Computed values

* monoclinic Y2ScIrW2O12 [P21, #4]: HSE06 calculated VBM–CBM gap 2.30 eV
* PbZrO4 [P21]: HSE06 calculated VBM–CBM gap 2.72 eV